Q: What does PBEsol ΔSCF on r²SCAN+rVV10 geometries give for a C atom (bonded to 2 C and F, and to Si of the surface) of intact adsorbed hexafluorobutadiene on clean (001)-oriented C54 TiSi2 surface (coverage = 0.64/nm2) (remark: its lab check passed, but had no case like this; the thin slab distorts; the surface is metastable, as it has a lower form; at best metastable, as a reacted form is lower)?
A: The core-level C 1s binding energy (from the Fermi level, calibrated to one measured line) is 286.08 eV.

Q: What does PBEsol ΔSCF on r²SCAN+rVV10 geometries give for a surface C atom (bonded to 3 H, and to C of the adsorbate; 0.1 Å above the adsorbate-free surface's top heavy atom) beside reacted hexafluoroacetylacetone (enol) (turned into C6H5F6O2 (with CH3 from the slab, on Si)) on CH3-terminated amorphous SiO2 (4.1 Si-CH3 nm⁻²) (coverage = 0.69/nm2) (remark: its lab check passed, but had no case like this; one small patch, and a learned potential made the glass; other products may be lower)?
A: The core-level C 1s binding energy (from the vacuum level of the adsorbate-free surface, calibrated to one measured line) is 290.03 eV.

Task: estimate the HSE06 ΔSCF on r²SCAN+rVV10 geometries result for a C atom (bonded to H, N and C; one of 2 alike) of intact adsorbed pyridine on non-crystalline InGaZnO4 carrying 6.9 OH per nm² of surface (coverage = 0.86/nm2) (remark: its lab check passed, but had no case like this; one small patch, and a learned potential made the glass; the surface is metastable, as it has a lower form; a bond of the surface opens).
Answer: core-level C 1s binding energy (from the vacuum level of the adsorbate-free surface, calibrated to one measured line) 291.11 eV

Q: What does PBEsol ΔSCF on r²SCAN+rVV10 geometries give for a C atom (bonded to H, O and 2 C) of gaseous isopropanol (iPrOH) (gas phase, single molecule)?
A: The core-level C 1s binding energy (from the vacuum level, calibrated to one measured line) is 292.31 eV and the core-level C 1s binding-energy shift (relative to C bonded to 4 H in gaseous CH4) is 1.47 eV.

Q: What does HSE06 ΔSCF on r²SCAN+rVV10 geometries give for a C atom (bonded to H, 2 C and Te; one of 2 alike) of gaseous diisopropyltellurium (Te(iPr)2) (gas phase, single molecule) (remark: its lab check passed, but lacked some of these elements)?
A: The core-level C 1s binding energy (from the vacuum level, calibrated to one measured line) is 290.51 eV and the core-level C 1s binding-energy shift (relative to C bonded to 4 H in gaseous CH4) is -0.33 eV.

Task: estimate the PBEsol ΔSCF on r²SCAN+rVV10 geometries result for a C atom (in C4H10Al; bonded to 3 H and C; one of 2 alike) of the adsorbed product of the step Si-H* + AlEt3 → Si-AlEt2* + C2H6 on dimerized Si(100) (2×1) with a monolayer of H, one on each dimer atom (coverage = 0.85/nm2) (remark: its lab check passed, but had no case like this; the product may have lower forms).
Answer: core-level C 1s binding energy (from the vacuum level of the adsorbate-free surface, calibrated to one measured line) 289.49 eV

Q: What does RPBE ΔSCF on r²SCAN+rVV10 geometries give for a C atom (in CH3; bonded to 3 H, and to 3 Mo of the surface; one of 3 alike) of the adsorbed product of the step AlMe* → Al* + Me* (earlier: AlMe3 monomer dissociates at its bond to Me, then the fragment gives Me to the face) on clean Mo(110) (coverage = 0.89/nm2) (remark: its lab check passed, but had no case like this; the product may have lower forms)?
A: The core-level C 1s binding energy (from the Fermi level, calibrated to one measured line) is 284.30 eV.

Q: What does PBEsol ΔSCF on r²SCAN+rVV10 geometries give for a C atom (bonded to H, 2 C and Ru; one of 7 alike) of intact adsorbed Ru(EtCp)2 on clean (-111) face of HfO2 in the monoclinic phase (coverage = 0.76/nm2) (remark: its lab check passed, but had no case like this)?
A: The core-level C 1s binding energy (from the vacuum level of the adsorbate-free surface, calibrated to one measured line) is 290.08 eV.

Q: What does HSE06 ΔSCF on r²SCAN+rVV10 geometries give for a C atom (bonded to 2 H, O and C; one of 3 alike) of gaseous triethoxoaluminium (Al(OEt)3) (gas phase, single molecule) (remark: its lab check passed, but lacked some of these elements)?
A: The core-level C 1s binding energy (from the vacuum level, calibrated to one measured line) is 292.07 eV and the core-level C 1s binding-energy shift (relative to C bonded to 4 H in gaseous CH4) is 1.23 eV.

Q: What does RPBE ΔSCF on r²SCAN+rVV10 geometries give for a C atom (in C6H13S; bonded to 2 H, C and S) of reacted HexSH (split into C6H13S (on Ru) and H (on Ru)) on clean Ru(0001) (coverage = 0.99/nm2) (remark: its lab check passed, but had no case like this; other products may be lower)?
A: The core-level C 1s binding energy (from the Fermi level, calibrated to one measured line) is 284.86 eV.

Task: estimate the PBEsol ΔSCF on r²SCAN+rVV10 geometries result for a C atom (bonded to 3 H and Zn; one of 2 alike) of intact adsorbed ZnMe2 on bare RuAl(110) (coverage 1.00 per nm²) (remark: its lab check passed, but had no case like this; at best metastable, as a reacted form is lower).
Answer: core-level C 1s binding energy (from the Fermi level, calibrated to one measured line) 283.38 eV

Q: What does PBEsol ΔSCF on r²SCAN+rVV10 geometries give for a C atom (bonded to 3 H and C; one of 2 alike) of intact adsorbed iPrOH on Ir(111) with one fcc-bound O atom per four top-layer Ir atoms (2×2 periodicity) (coverage = 0.98/nm2) (remark: the hole is probably overscreened in this small cell)?
A: The core-level C 1s binding energy (from the Fermi level, calibrated to one measured line) is 284.77 eV.

Q: What does r²SCAN ΔSCF on r²SCAN+rVV10 geometries give for a C atom (in C2H5Zn; bonded to 2 H, C and Zn) of the adsorbed product of the step N-H* + ZnEt2 → N-ZnEt* + C2H6 on (0001)-oriented β-Si3N4 with surface concentrations of 6.0 × 10¹⁴ NH2/cm² and 6.0 × 10¹⁴ NH/cm² (coverage = 0.67/nm2) (remark: its lab check passed, but had no case like this; the product may have lower forms)?
A: The core-level C 1s binding energy (from the vacuum level of the adsorbate-free surface, calibrated to one measured line) is 287.45 eV.

Task: estimate the r²SCAN ΔSCF on r²SCAN+rVV10 geometries result for a C atom (bonded to 3 H and N; one of 2 alike) of intact adsorbed SiMe3(NMe2) on amorphous Al2O3 with 7.2 F per nm² (coverage 0.90 per nm²) (remark: its lab check passed, but had no case like this; one small patch, and a learned potential made the glass; the surface is metastable, as it has a lower form; a bond of the surface opens).
Answer: core-level C 1s binding energy (from the vacuum level of the adsorbate-free surface, calibrated to one measured line) 292.08 eV

Q: What does RPBE ΔSCF on r²SCAN+rVV10 geometries give for a C atom (bonded to 3 H and C; one of 2 alike) of gaseous isobutene (gas phase, single molecule)?
A: The core-level C 1s binding energy (from the vacuum level, calibrated to one measured line) is 290.65 eV and the core-level C 1s binding-energy shift (relative to C bonded to 4 H in gaseous CH4) is -0.19 eV.

Q: What does RPBE ΔSCF on r²SCAN+rVV10 geometries give for a C atom (in C3H9Si; bonded to 3 H and Si, and to Ti of the surface) of reacted SiMe3Cl (split into C3H9Si (on N and Ti) and Cl (on Ti)) on bare TiN(100) (coverage 0.86 per nm²) (remark: its lab check passed, but had no case like this; other products may be lower)?
A: The core-level C 1s binding energy (from the Fermi level, calibrated to one measured line) is 285.05 eV.

Q: What does r²SCAN ΔSCF on r²SCAN+rVV10 geometries give for a C atom (in C2H5Zn; bonded to 2 H, C and Zn) of the adsorbed product of the step ZnEt2 → ZnEt* + Et* on clean Rh(111) (coverage = 1.01/nm2) (remark: its lab check passed, but had no case like this; the product may have lower forms)?
A: The core-level C 1s binding energy (from the Fermi level, calibrated to one measured line) is 282.90 eV.

Q: What does r²SCAN ΔSCF on r²SCAN+rVV10 geometries give for a C atom (in C9H24HfN3; bonded to 2 H, N and C; one of 3 alike) of the adsorbed product of the step Ge-H* + Hf(NEtMe)4 → Ge-Hf(NEtMe)3* + HNEtMe on dimerized Ge(100) (2×1) with a monolayer of H, one on each dimer atom (coverage = 0.78/nm2) (remark: its lab check passed, but had no case like this; the product may have lower forms)?
A: The core-level C 1s binding energy (from the vacuum level of the adsorbate-free surface, calibrated to one measured line) is 290.62 eV.

Q: What does PBEsol ΔSCF on r²SCAN+rVV10 geometries give for a C atom (bonded to 3 H and C; one of 2 alike) of intact adsorbed HNEt2 on bare, unpassivated (110) NiAl (coverage = 1.08/nm2) (remark: its lab check passed, but had no case like this; the hole is probably overscreened in this small cell)?
A: The core-level C 1s binding energy (from the Fermi level, calibrated to one measured line) is 285.17 eV.

Task: estimate the RPBE ΔSCF on r²SCAN+rVV10 geometries result for a C atom (bonded to 2 H, C and Ga; one of 2 alike) of intact adsorbed GaEt3 on bare, unpassivated NiSi(010) (space group No. 62, Pnma setting, b shortest) (coverage = 0.89/nm2) (remark: its lab check passed, but had no case like this; the thin slab distorts; the surface is metastable, as it has a lower form; partly dissociated, with a bond stretched by over 18%; at best metastable, as a reacted form is lower).
Answer: core-level C 1s binding energy (from the Fermi level, calibrated to one measured line) 283.46 eV

Task: estimate the HSE06 ΔSCF on r²SCAN+rVV10 geometries result for a surface C atom (bonded to 3 C; level with the surface's top heavy atom; one of 16 alike) of bare diamond(100), with symmetric dimers (2×1) (remark: less sure, as electrons probably drifted into a level that the hole pulls down).
Answer: core-level C 1s binding energy (from the vacuum level, calibrated to one measured line) 289.89 eV and core-level C 1s binding-energy shift (relative to the substrate's own line) -1.11 eV

Q: What does RPBE ΔSCF on r²SCAN+rVV10 geometries give for a C atom (bonded to 3 H and C; the 2nd highest in binding energy of 3 such) of gaseous di-sec-butylamine (HNsBu2) (isolated molecule)?
A: The core-level C 1s binding energy (from the vacuum level, calibrated to one measured line) is 290.07 eV and the core-level C 1s binding-energy shift (relative to C bonded to 4 H in gaseous CH4) is -0.77 eV.